DFT results

According to the Bethe-Salpeter equation (on r2SCAN's bands), Cs2Ge2O5 in Cc (gap: G0W0) has a binding energy of the lowest singlet exciton by the Bethe-Salpeter equation of 0.920 eV.
At the the Bethe-Salpeter equation (on r2SCAN's bands) level, vacancy-ordered double perovskite cesium hexabromotellurate shows a binding energy of the lowest singlet exciton by the Bethe-Salpeter equation of 0.457 eV, a height of the first bright exciton above the lowest singlet of 0.000 meV, a total oscillator strength of the first bright exciton of 1.06 per nm³ and a height of the lowest singlet exciton above the lowest triplet of 820.0 meV.